First-principles data

Calculations on ordered Cu3Se1.5S0.5 in No. 146 with vdW-DF3-opt2 yield an electronic DOS in a window of about ±0.4 eV centered on the Fermi energy of 0.668 states/eV per atom and a mixing energy relative to Cu3S2 and Cu3Se2 in the R32 structure of 3.041 meV/atom.
Calculations on NBrCl in P-1 with MS-PBEl (remark: doubtful: it includes the strain energy of another functional's geometry) yield a formation enthalpy of 0.0 eV/atom.
With r2SCAN meta-GGA, we obtain for HfZrCB in No. 123 a bulk modulus B0 of 202 GPa.
Calculations on potassium indium sulfide (KInS2) in No. 156 with HSE06 hybrid DFT yield a calculated Eg^dir of 2.717 eV.
Calculations on Ti2Sn2Te3SSe4 in P1 with TASK yield a hole conductivity effective mass (directional harmonic mean) of 0.733 m_e.
With HISS, we obtain for TaNiTi2 intermetallic in No. 123 a bulk modulus B0 of 178 GPa.
Calculations on ordered Cs0.5K0.5InPb in No. 99 (under +2.25% shear between [100] and [001]) with r2SCAN meta-GGA yield a lowest optical phonon frequency at Γ (imaginary shown as negative) of 25.20 cm-1.
Calculations on TlInRuH6 in P312 with HSE06 hybrid DFT yield a calculated band-gap energy of 2.3 eV.
With r2SCAN+SOC, we obtain for AgCu2SbTe4 in No. 121 (P = 4 GPa) an electronic DOS in a window of about ±0.2 eV centered on the Fermi energy of 0.131 states/eV per atom.
With r2SCAN meta-GGA, we obtain for ordered CaCuP0.5As0.5 in No. 187 an electronic DOS in a window of about ±0.2 eV centered on the Fermi energy of 0.085 states/eV per atom.
With r2SCAN+rVV10, we obtain for MoO2Cl2 in No. 26 a formation enthalpy of -1.6 eV/atom. In experiments on MoO2Cl2 (phase not stated), the formation enthalpy is -727 kJ/mol (298 K, hydrolysis calorimetry).
With r2SCAN meta-GGA, we obtain for RbGaTe2 in I4/mcm a formation enthalpy of -0.9 eV/atom.
With GGA-PBEsol, we obtain for niobium cobalt silicide (NbCoSi) in No. 216 (remark: without LO-TO splitting) a highest optical phonon frequency at Γ of 341 cm-1.
Calculations on Y2PdAuAl4 in Amm2 with HSE06 hybrid DFT yield an electronic DOS in a window of about ±0.2 eV centered on the Fermi energy of 0.199 states/eV per atom.
With HISS, we obtain for RuRh3Al4 intermetallic in No. 123 an electronic DOS in a window of about ±0.2 eV centered on the Fermi energy of 0.131 states/eV per atom.
Calculations on nickel gallium germanide (Ni4GaGe3) in No. 229 with optB86b-vdW yield a V/N of 13 Å3/atom.
With GGA-PBEsol, we obtain for MnZnSn intermetallic in No. 129 (remark: not the ground state) an electronic DOS in a window of about ±0.2 eV centered on the Fermi energy of 0.559 states/eV per atom, a spin polarization around the Fermi energy of -41.54 % and a highest spin moment of any atom of 2.343 μB.
Calculations on rubidium gold lithium selenide (Rb2AuLiSe2) in No. 12 with WC yield a V/N of 34 Å3/atom.
Calculations on BaCF in No. 12 (-1.2% biaxial strain parallel to (001)) with optB88-vdW yield a calculated Eg^dir of 3.568 eV.
With r2SCAN meta-GGA, we obtain for barium hafnium manganese oxide (Ba2HfMnO6) in No. 225 (remark: not the ground state; doubtful) a hole conductivity effective mass (directional harmonic mean) of 1.230 m_e.
With r2SCAN meta-GGA, we obtain for ordered Zn0.75Hg0.25Se in No. 8 a V/N of 24 Å3/atom.
With r2SCAN meta-GGA, we obtain for magnesium lutetium hafnium oxide (MgLu2HfO6) in No. 148 a V/N of 12 Å3/atom.
Calculations on WMo2S5Te in No. 156 ((0001) biaxial strain, ε∥ = +1%, ε⊥ = 0) with GFN1-xTB (tight binding) (remark: doubtful: it relaxed to a cell whose proportions differ from the given one's by over 8%) yield a lowest optical phonon frequency at Γ (imaginary shown as negative) of 18.87 cm-1.
With DFT-LDA, we obtain for titanium platinum silicide (TiPtSi) in No. 216 ((110) biaxial strain, ε∥ = +3%, ε⊥ = 0) an E_strained − E_unstrained of 35.02 meV/atom and a mean in-plane normal stress in the tension-positive convention of 11.21 GPa.
With GGA-PBEsol, we obtain for Ca4SrO5 in I4/m a V/N of 14 Å3/atom.
Calculations on GeSi5 in No. 44 (P = 6 GPa) with HSE06 hybrid DFT yield a calculated band-gap energy of 1.0 eV.
Calculations on ordered Ba0.5Sr0.5SeO4 in No. 148 with r2SCAN+D3(BJ) yield a formation enthalpy of -1.9 eV/atom.
With revTPSS, we obtain for TiRhCuGa in F-43m (on the lattice of TiRhCuSn) a total magnetic moment per atom of 0.0 Bohr magnetons per atom.
Calculations on potassium lanthanum niobium oxide (KLa2NbO6) in No. 12 (+2% biaxial strain parallel to (001)) with r2SCAN meta-GGA yield a calculated band-gap energy of 4.2 eV.
With r2SCAN meta-GGA, we obtain for Nb2W5 intermetallic in No. 166 (-0.5% biaxial strain parallel to (0001)) a strain component in the direction normal to (0001) of 0.546 %.
With r2SCAN meta-GGA, we obtain for nickel aluminum silicide (Ni3Al2Si) in No. 123 a crystal density of 6.254 g/cm³, a mean nearest-neighbour distance of 2.424 Å, an a-axis lattice constant of 2.840 Å, a c of 8.496 Å and a mean distance between the Ni site and its first-shell neighbors of 2.578 Å.
With r2SCAN+rVV10, we obtain for YAuP2 in I-4m2 a calculated band-gap energy of 0.0 eV.